Calculated properties

crystal; symmetry; method; KR (300 K, r2SCAN+U) [GPa]; measured
tetragonal BaCuO₂; P4₂/mmc, no. 131; r2SCAN+U, Reuss's bound at 300 K; 106.2; BaCuO2 (Im-3m): bulk modulus 114 GPa
Fe2GeO4; Fd-3m; r2SCAN+U, Reuss's bound at 300 K; 179.7; bulk modulus 196 GPa
orthorhombic Ca₈PbCu₇F₃₂; Cmmm, no. 65; r2SCAN+U, Reuss's bound at 300 K; 71.1; -
orthorhombic CoSO₄; Cmcm, no. 63; r2SCAN+U, Reuss's bound at 300 K; 73.8; -